Computed values

alpha-anhydrous cadmium sulfate
functional: the Bethe-Salpeter equation for an X-ray absorption spectrum (on r2SCAN's bands)
X-ray absorption cross section at the first maximum of the sulfur K edge from the Bethe–Salpeter equation: 1.01 Mb

GeSSe (P2_1/c)
functional: the Bethe-Salpeter equation for an X-ray absorption spectrum (on r2SCAN's bands)
X-ray absorption cross section at the first maximum of the sulfur K edge from the Bethe–Salpeter equation: 0.38 Mb

Cu2CdGeSe2S2 (C2)
functional: the Bethe-Salpeter equation for an X-ray absorption spectrum (on r2SCAN's bands)
X-ray absorption cross section at the first maximum of the sulfur K edge from the Bethe–Salpeter equation: 0.19 Mb

HISSr (P6_3mc)
functional: the Bethe-Salpeter equation for an X-ray absorption spectrum (on r2SCAN's bands)
X-ray absorption cross section at the first maximum of the sulfur K edge from the Bethe–Salpeter equation: 0.17 Mb